At the DFT (PBEsol) level, Hf2CoPtGe2 [P3m1, No. 156] (remark: without LO-TO splitting) shows a maximum zone-center phonon frequency (no LO-TO splitting) of 241 cm-1.